DFT results

the Boltzmann equation for a metal (on r2SCAN's electron-phonon coupling, with PBEsol's spin-orbit correction) gives rock-salt PaN a r2SCAN electron mean free path at 300 K, including any spin-orbit correction of 22.9 nm, an intrinsic (phonon-limited) resistivity ρe-ph at T = 300 K (r²SCAN plus SOC correction, if any) of 6.30 μΩ-cm, a r2SCAN square-wire resistivity ρ (w = 8 nm, T = 300 K, any SOC correction included) of 18.0 μΩ-cm, a τ_Drude(300 K) of 43.55 fs, a maximum-to-minimum directional resistivity ratio from r2SCAN with any spin-orbit coupling correction of 1.00 and a phonon-limited resistivity at 300 K along the most conductive direction (r2SCAN, with any spin-orbit correction) of 6.30 μΩ-cm.

DFT (r2SCAN) gives CeZr₂Pb (space group Cmcm) a volume per atom of 28.0 Å³/atom.

hybrid DFT (HSE06) gives Tb₂Ti₂O₅S₂ (space group I4/mmm) (remark: without LO-TO splitting) a highest-frequency Γ mode without LO–TO splitting of 897 cm-1.

hybrid DFT (HSE06) gives chalcopyrite AgAlS₂ a Nv*K* for holes (HSE06) of 5.2, a smallest principal hole effective mass (HSE06) of 1.72 mₑ, a largest principal hole effective mass (HSE06) of 2.83 mₑ, a HSE06 minimum direct VB1–VB2 splitting near the VBM of 0.25 eV, an assured p-type complexity factor at the HSE06 level of 1.2 and an assured m*_DOS,h (HSE06) of 2.21 mₑ.

r2SCAN with independent particles and HSE06's gap gives Cu₂BeSiTe₄ (space group I-42m) a spread of the absorption onset energy E_onset between polarisations of 0.29 eV, an IPA optical dielectric constant of 9.39, a theoretical maximum solar cell efficiency for a film 500 nm thick of 21.7 % and an α(589 nm) of 8.41 per μm.

rev-vdW-DF2 predicts that TiS₅ (space group Cmcm) has a density of 2.86 g/cm³, a ΔE vs. competing phases of 69 meV per atom and an electronic DOS g(EF) of 0.01 per eV per atom.

the bands' velocities (r2SCAN, with PBEsol's spin-orbit correction) predicts that TaZn2Ga (space group P4/mmm) has a ħω_p (r2SCAN, incl. any SOC correction) of 5.30 eV.

Ziman's formula (on r2SCAN's electron-phonon coupling, with PBEsol's spin-orbit correction) gives La₄Ir₃Ge (space group Pmm2) a d ln ρe-ph/dT at T = 300 K (r2SCAN, SOC-corrected where applicable) of 0.342 % per K.

DFT (r2SCAN) predicts that the (01-1) surface of Mg₃Fe₃(PO₄)₄ (space group P1) has a specific surface energy of 0.57 J/m².

PBE0 predicts that MgO (space group Pm-3m) has an enthalpy of formation of -2.01 eV/atom. Experiment gives MgO (Fm-3m) a formation enthalpy of -603 kJ/mol (from combustion enthalpy of the element).

r2SCANh predicts that Cu2CdSiSeS3 (space group Cm) has an εs of 9.2.

DFT (r2SCAN) predicts that the (0001) surface of ScSnO2 (space group R-3m) has a specific surface energy of 0.44 J/m².